First-principles data

short-circuited RuO2(100)/Hf0.5Zr0.5O2(001)/RuO2(100) capacitor with a polar Pca2_1 film and O-terminated electrodes, 8 cation planes thick, ordered alloy, rutile RuO2 strained to fit the film, abrupt single-domain model, polarization counted from cubic fluorite, with 1/2 N added for each outermost cation at its top interface, polarized toward the top interface, at the interface that the polarization points toward
functional: r²SCAN+rVV10
remark: not checked against measurements; the film reconstructed here
interfacial N–Ru contact density (N in the film, Ru in the electrode): 2.5 per nm²
smallest interatomic separation between film-side N and electrode-side Ru: 1.64 Å
average N–Ru contact length (N in the film, Ru in the electrode): 1.73 Å
interfacial O–Ru contact density (O in the film, Ru in the electrode): 5.0 per nm²
smallest interatomic separation between film-side O and electrode-side Ru: 1.88 Å
average O–Ru contact length (O in the film, Ru in the electrode): 2.00 Å